Calculated properties

1. Y₃VO₆ [R3̄, no. 148]: spin-polarised G0W0@HSE06 onset of empty d states above EC in HSE06-based G0W0 0.00 eV